Calculated properties

Q: What does HSE06 give for a (10$\bar{2}$) slab of Sc$_2$Te$_3$ (scandium telluride) (P2$_1$/m, monoclinic) (Te-terminated, with ScTe beneath, from the bulk band edges)?
A: The electron affinity is 4.55 eV.

Task: estimate the r²SCAN result for the (10-14) surface of MgHgS2 (R3m) (ending in half a plane of MgHg over S, from the bulk band edges).
Answer: electron affinity 5.37 eV

Task: estimate the HSE06 result for a (100) slab of TiSmO$_3$Cl (C2/m, monoclinic) (O-terminated, with TiCl beneath, from the bulk band edges) (remark: 4f levels left out).
Answer: electron affinity 3.59 eV

Q: What does r²SCAN give for the (111) surface of LaCu2O4 (C2/c) (ending in O over LaO, from the bulk band edges)?
A: The electron affinity is 4.36 eV.

Q: What does HSE06 give for the (001) surface of Ta2VF12 (P-1) (ending in F over F, F and Ta, from the bulk band edges)?
A: The electron affinity is 3.63 eV.

Task: estimate the HSE06 result for a (120) slab of GeO (Pca2$_1$, orthorhombic) (Ge-terminated, with O beneath, from the bulk band edges).
Answer: electron affinity 2.58 eV

Q: What does r2SCAN+U give for a (010) slab of Ca$_6$Ni$_5$O$_{15}$ (calcium nickel oxide) (P2$_1$, monoclinic) (Ca$_2$O-terminated, with CaO beneath, from the bulk band edges)?
A: The electron affinity is 3.23 eV.

Task: estimate the HSE06 result for the (001) surface of BiSbTe3 (P2/m) (ending in 2 Te over BiSb, from the bulk band edges).
Answer: electron affinity 4.37 eV

Task: estimate the r²SCAN result for a (110) slab of AgBSe$_2$ (I$\bar{4}$2d, tetragonal) (Se-terminated, with AgB beneath, from the bulk band edges).
Answer: electron affinity 3.24 eV

Task: estimate the r2SCAN+rVV10 result for a (103) slab of BiSbSe$_3$ (Pnma, orthorhombic) (terminated by Se (out of BiSbSe), with Sb, Se, Bi, Se and Se beneath, from the bulk band edges).
Answer: electron affinity 4.29 eV

Q: What does HSE06 give for the (10-11) surface of SrAgAs (P63/mmc) (ending in half a plane of Sr over Ag, from the bulk band edges)?
A: The electron affinity is 2.14 eV.

Q: What does HSE06 give for the (10-14) surface of hexagonal GeSb2Te4 (R-3m) (ending in half a plane of Ge over Te, from the bulk band edges)?
A: The electron affinity is 4.12 eV.

Task: estimate the HSE06 result for the (-111) surface of Ca2Fe3O8 (P-1) (ending in O over O and O, from the bulk band edges).
Answer: electron affinity 5.20 eV

Q: What does HSE06 give for a (001) slab of KAl$_2$Br$_7$ (potassium aluminum bromide) (P2$_1$/c, monoclinic) (Al-terminated, with Br beneath, from the bulk band edges)?
A: The electron affinity is 2.49 eV.

Q: What does r²SCAN give for a (010) slab of Li$_5$NbO$_5$ (lithium niobium oxide) (C2/m, monoclinic) (Li$_5$NbO$_5$-terminated, with Li$_5$NbO$_5$ beneath, from the bulk band edges)?
A: The electron affinity is 2.17 eV.

Task: estimate the HSE06 result for a (110) slab of rocksalt GeTe (terminated by a half-occupied layer of GeTe, with GeTe beneath, from the bulk band edges).
Answer: electron affinity 4.01 eV
Experimentally, GeTe (R3m) has an electron affinity of 4.2 eV (2e+20 carriers per cm³, from Al-Al2O3-GeTe junction, tunnelling).

Task: estimate the r2SCAN+rVV10 result for the (110) surface of InAl4Sb5 (Imm2) (ending in half a plane of In over Sb, from the bulk band edges).
Answer: electron affinity 3.57 eV

Task: estimate the HSE06 result for a (310) slab of K$_3$O$_3$N (I4cm, tetragonal) (O-terminated, with K, O and 2 N beneath, from the bulk band edges).
Answer: electron affinity 1.68 eV

Q: What does r2SCAN+U give for a (100) slab of columbite-type Nb$_2$NiO$_6$ (O-terminated, with Nb beneath, from the bulk band edges)?
A: The electron affinity is 7.08 eV.

Task: estimate the r2SCAN+U result for the (10-14) surface of GaCr(BO3)2 (R-3) (ending in 2 O over GaCrB2O2, from the bulk band edges).
Answer: electron affinity 3.92 eV

Q: What does HSE06 give for a (10$\bar{1}$4) slab of ilmenite-type SnMgO$_3$ (R$\bar{3}$, rhombohedral) (terminated by a half-occupied layer of O, with 2 O and MgSn beneath, from the bulk band edges)?
A: The electron affinity is 4.17 eV.

Task: estimate the HSE06 result for a (110) slab of Ag$_3$PdF$_7$ (silver palladium fluoride) (Cm, monoclinic) (Ag-terminated, with F beneath, from the bulk band edges).
Answer: electron affinity 6.33 eV

Q: What does r2SCAN+rVV10 give for a (100) slab of BaCu$_2$SnSe$_4$ (barium copper tin selenide) (Ama2, orthorhombic) (terminated by a half-occupied layer of Ba, with Se beneath, from the bulk band edges)?
A: The electron affinity is 2.96 eV.

Task: estimate the r2SCAN+rVV10 result for a (001) slab of CuTe$_2$I (P2$_1$/c, monoclinic) (I-terminated, with 2 Te beneath, from the bulk band edges).
Answer: electron affinity 4.46 eV